Within r2SCAN, Pb4SeSTe2 (P4/mmm) (+1.5% shear strain between [001] and [110]) is found to have a calculated min. direct gap of 0.300 eV.

Within r2SCAN+SOC, TiTaC₂ (titanium tantalum carbide) (Pmmn, no. 59) (+2.4% uniaxial strain along [100], other dimensions held) is found to have a density of states N(E) averaged over approximately EF ± 0.2 eV of 0.289 states/eV per atom, a total energy per atom referenced to zero strain of 11.04 meV/atom and a tension-positive uniaxial stress of 13.34 GPa.

Rb2ThF6 (P-62m) (on the lattice of K2ThF6) was studied in PBEsol, where its calculated min. direct gap equals 6.734 eV.

Within SevenNet-l3i5 (machine-learned potential), Pt3PdZn4 (Pmm2) (+2.25% biaxial strain in the (001) plane, other dimensions held) is found to have a total energy per atom referenced to zero strain of 14.61 meV/atom and an average in-plane normal stress (+ tensile, − compressive) of 6.559 GPa.

Within GLLB-SC, SrI₂ (strontium iodide) (Fm-3m, no. 225) (-1.5% biaxial strain in the (001) plane) is found to have a hole conductivity effective mass (directional harmonic mean) of 0.648 m0.

3C-SiC (F-43m) was studied in LDA (remark: doubtful: it includes the strain energy of another functional's geometry), where its relative energy E_rel (reference: P3m1 structure) equals -771.5 meV/atom.

Sn5SSe2Te2 (Imm2) (+2% biaxial strain in the (100) plane) was studied in PBEsol, where its cell volume per atom equals 28.4 Å^3/atom.

TiWAl₆ intermetallic (Cmmm, no. 65) was studied in SCAN, where its density of states N(E) averaged over approximately EF ± 0.2 eV equals 0.210 states/eV per atom.

Within HSE06, Y₂ScAlO₆ (yttrium scandium aluminum oxide) (P4/mmm, no. 123) (on the lattice of La2ScAlO6) is found to have a calculated min. direct gap of 3.970 eV.

BiBr₂Cr₂I (Pmm2, no. 25) was studied in PET-OMat-S (machine-learned potential) (remark: doubtful: it includes the strain energy of another functional's geometry), where its ΔEf equals -0.31 eV/atom.

Within PET-OMat-S (machine-learned potential), CGe₅Si₃Ta₃ (P3m1, no. 156) is found to have an elastic tensor component C44 of 27.26 GPa.

Fe₂CoNi₅ intermetallic (Pmmm, no. 47) was studied in SevenNet-0 (machine-learned potential), where its compression modulus equals 168 GPa.

SrTiO₃ (strontium titanium oxide) (Pm, no. 6) (on the lattice of BaTiO3) was studied in PBEsol, where its calculated E_gap equals 2.00 eV. When unstrained SrTiO3 (Pm-3m) is measured, the band gap is 3.2 eV (298 K).

Mg3HgO4 (Cmmm) (-2.25% biaxial strain in the (100) plane) was studied in PET-OMAD-S (machine-learned potential), where its cell volume per atom equals 10.5 Å^3/atom.

STeTi (P-3m1, no. 164) (on the lattice of MoSTe) was studied in PBE+D3(BJ), where its net magnetic moment μ equals 0.00 μ_B/atom.

Within PBEsol, FeCoB (iron cobalt boride) (Ima2, no. 46) (+1.5% biaxial strain in the (001) plane) is found to have a net magnetic moment μ of 0.99 μ_B/atom.

ordered PbZr₀.₅Ti₀.₅O₃ (Amm2, no. 38) was studied in PBE (remark: without LO-TO splitting), where its top zone-centre optical mode equals 779 cm⁻¹.

Li₂VSe₂ (lithium vanadium selenide) (Fmm2, no. 42) was studied in PBE (remark: doubtful: it includes the strain energy of another functional's geometry), where its E − E(P-4m2 order, 67% unlike pairs) equals 46.53 meV/atom.

Within PBEsol, ordered Hf₀.₅Ti₁.₅N (Amm2, no. 38) (-0.5% uniaxial strain along [010]) is found to have a length of lattice vector a of 3.068 Å, a cell length b of 6.915 Å, a c-axis length of 7.217 Å, a crystal density of 7.594 g cm⁻³, an average nearest-neighbor distance of 2.088 Å and a shortest N–neighbor distance in the first coordination shell of 2.070 Å.

Within PBE, BrCl₂CsSn perovskite (P4/mmm, no. 123) is found to have a hole conductivity effective mass (directional harmonic mean) of 0.091 m0.

Within PBEsol+D3, AlBN2 (P-4m2) (-2% biaxial strain in the (100) plane) is found to have a total energy per atom referenced to zero strain of 14.36 meV/atom and an average in-plane normal stress (+ tensile, − compressive) of -14.57 GPa.

Within revTPSS, fcc Ir (at 3 GPa) is found to have a calculated E_gap of 0.00 eV. As measured, Ir (fcc, Fm-3m) at ambient pressure has a band gap of 0 eV (a metal, no gap).

Within PBEsol, tetragonal BaTiO3 (P4mm) (-4.5% uniaxial strain along [001], other dimensions held) is found to have a hole conductivity effective mass (directional harmonic mean) of 1.141 m0.

Pb₂ZrNbO₆ (lead zirconium niobium oxide) (Fm-3m, no. 225) was studied in PBE, where its cell volume per atom equals 14.1 Å^3/atom.

Within MACE-MPA-0 (machine-learned potential), ordered In₀.₂Ga₀.₂Al₀.₆N (R3m, no. 160) (+2% biaxial strain in the (0001) plane) is found to have a cell volume per atom of 12.2 Å^3/atom.

ordered Zr₂Ga₀.₅Al₀.₅C (P-6m2, no. 187) was studied in SevenNet-0 (machine-learned potential), where its cell volume per atom equals 17.5 Å^3/atom.

ordered InP₀.₆As₀.₄ (I-4m2, no. 119) (+1% uniaxial strain along [100], other dimensions held) was studied in MACE-MPA-0 (machine-learned potential), where its total energy per atom referenced to zero strain equals 0.883 meV/atom and its tension-positive uniaxial stress equals 1.008 GPa.

HfZrO4 (Pmmn) was studied in PBE, where its electron effective mass m* equals 0.95 m0.

AgBiO₂ (silver bismuth oxide) (R-3m, no. 166) was studied in PBE, where its hole conductivity effective mass (directional harmonic mean) equals 1.557 m0.

Within MS2, Ba2SbTaO6 (P4/mmm) (remark: doubtful: it includes the strain energy of another functional's geometry) is found to have a ΔEf of -2.61 eV/atom.

Within PBE+D3(BJ), TaSnSe₄ (tantalum tin selenide) (P2/m, no. 10) (+4.5% uniaxial strain along [001]) is found to have a total DOS at the Fermi energy of 0.509 states/eV per atom, a total energy per atom referenced to zero strain of 13.15 meV/atom and a tension-positive uniaxial stress of 3.778 GPa.

Within HSE06, ordered W₀.₅Mo₀.₅O₃ (P2₁/m, no. 11) (P21/m order with 0% unlike pairs) is found to have a calculated E_gap of 2.27 eV.